First-principles data

third intermediate in the aqueous cleavage of the Ge-N bond of GeF3-NH2 (a cluster model of the oxidised surface of a nitride of Ge) by OH⁻, 3 further explicit waters, etchant at 1 mol/L, associative path; at this point: adduct by B3LYP-D4/C-PCM => distance between the central Ge and the leaving N 2.061 Å